DFT results

## Pd$_{4}$GeSi$_{3}$ in Pm
PBE results
average of the 10 shortest interatomic distances from the Pd site: 2.705 Å

## Cd$_{2}$BiBr in P$\bar{6}$m2
LDA results
cell volume per atom: 27.0 Å³ per atom

## SrTaO$_{3}$ in Pm$\bar{3}$m, keeping the BaTaO$_{3}$ lattice
optB88-vdW results
calculated E$_{gap}$: 0.00 eV

## NiCu in Pmma
LDA results
remark: doubtful
average DOS within approximately ±0.4 eV of the Fermi level: 1.098 states/eV per atom

## AgHgIn6 in P-6m2, -0.5% biaxial strain in the (0001) plane
PET-MAD-S 1.6 (machine-learned potential) results
remark: doubtful: it relaxed to a cell whose proportions differ from the given one's by over 8%
cell volume per atom: 24.4 Å³ per atom

## PbSnBr2I2 in R3m
LDA results
calculated E$_{gap}$: 1.94 eV

## La$_{2}$NiZnSb$_{4}$ in P$\bar{4}$m2
AM05 results
calculated E$_{gap}$: 0.00 eV

## W$_{3}$Al in Pm$\bar{3}$n
r2SCAN results
cell volume per atom: 15.4 Å³ per atom